compound & symmetry & case & method & remark & result & experiment \\
\hline
cubic V$_{6}$FeIr & Pm$\bar{3}$ & - & DFT-r2SCAN & - & theoretical VBM–CBM gap 0.0 eV & - \\
NiAs-type ScTe & - & (11$\bar{2}$0) slab, 6.1 Å film & DFT-PBEsol & - & work function φ 3.3 eV & - \\
hexagonal Sr$_{6}$PtBi$_{2}$ & P$\bar{6}$2m & - & r2SCAN+SOC & - & DOS within ~0.4 eV of E$_{F}$ 0.550 states/eV per atom & - \\
Sc$_{2}$RuIr & - & (110) film, about 9 Å thick & DFT (LDA) & - & DOS within ~0.2 eV of E$_{F}$ 0.867 states/eV per atom & - \\
orthorhombic Ca$_{2}$Ag$_{5}$Zn$_{5}$ & Pmmm & neutral calcium antisite on the silver site (CaAg) (next to 5 Ag, 3 Ca and 4 Zn), 24-atom cell & DFT-r2SCAN & - & DOS within ~0.4 eV of E$_{F}$ 0.406 states/eV per atom & - \\
tetragonal Rh$_{5}$Cu & P4/mmm & (101) slab, 5.2 Å film & DFT-r2SCAN & - & surface energy 2.5 J/m^2 & - \\
tetragonal RuPt$_{2}$ & I4/mmm & (001) slab, 11.7 Å film & r2SCAN+SOC & - & DOS within ~0.2 eV of E$_{F}$ 1.217 states/eV per atom & - \\
rhombohedral Ga$_{3}$AlP$_{3}$Sb & R3m & neutral missing phosphorus atom (VP) (next to 4 Ga), 32-atom cell, from the pure elements & DFT-HSE06 & doubtful: it includes the strain energy of another functional's geometry & ΔE$_{f}$ 3.0 eV & - \\
monoclinic Ca$_{6}$SSe$_{3}$Te$_{2}$ & C2/m & - & SG4 & - & formation energy -1.8 eV/atom & - \\
rhombohedral Al$_{4}$C$_{3}$ & - & sodium-on-aluminum substitution (NaAl) (1-fold site), 6.25% Na & r2SCANh & doubtful: the moment doesn't fit the electron count, so bands are partly filled on this k-mesh & theoretical widest band gap in the vicinity of the Fermi level 1.716 eV; theoretical HOMO-LUMO energy gap ΔE$_{HL}$ 0.000 eV; total magnetic moment per cell 0.750 μB; largest atomic spin magnetic moment 0.287 μB & undoped Al4C3 (R-3m): band gap = 3.0 eV (approximate value) \\
Co3NiSi2 & Pmn21 & Fe substituting for Co (site 2 of 3), 1 in 12 & DFT-HSE06 & - & DOS within ~0.4 eV of E$_{F}$ 0.245 states/eV per atom; spin polarization near the Fermi level -1.15 %; total magnetic moment per cell 15.49 μB; largest atomic spin magnetic moment 2.813 μB & - \\
orthorhombic Pu & Fddd & (001) slab, 10.5 Å film & DFT-r2SCAN & - & avg. NN distance r$_{NN}$ 2.310 angstrom; separation of the film's two opposite outermost atomic planes 8.354 angstrom; shortest interatomic distance 2.286 angstrom & - \\
orthorhombic Pb$_{4}$CdS$_{5}$ & Immm & (001) slab, 10.3 Å film & DFT-PBEsol & - & surface energy 0.7 J/m^2 & - \\
trigonal Y$_{3}$PtZn$_{2}$ & P$\bar{3}$m1 & - & DFT-r2SCAN & - & DOS within ~0.4 eV of E$_{F}$ 0.543 states/eV per atom & - \\
Pd3AuP8 & R-3 & neutral Au-on-Pd antisite, 24-atom cell, from the pure elements & DFT-r2SCAN & - & ΔE$_{f}$ 1.5 eV & - \\
tetragonal YCo$_{2}$Ga$_{2}$ & P4/nmm & (100) slab, 6.0 Å film & DFT-PBEsol & - & DOS within ~0.2 eV of E$_{F}$ 0.878 states/eV per atom & - \\